Calculated properties

## amorphous HfO2 (6.7 OH per nm²) after chemisorption of Ru(C6H6)(chd) as O-Ru(C6H6)(chd·H)* at O-H* sites, with no ligand released, reaction Ru(C6H6)(chd·H)* + H2 → RuH(C6H6)* + chd·H2, surface cell area 1.19 nm², p = 10 Pa
transition-state theory on HSE06-D3(BJ)//r2SCAN+rVV10 results
remark: not checked against measurements; a lower path may exist; one patch of a glass that a learned potential made; other bonds change too
activation energy of the reaction from the adsorbed state, from the local Arrhenius slope at 250 °C: 0.65 eV
log k (base 10, k in s⁻¹) for the surface reaction from the adsorbed state at 250 °C: 4.9
log10 kr (reverse reaction, kr in s⁻¹) at 250 °C: 9.6
log10 of the reaction probability at 250 °C: -7.3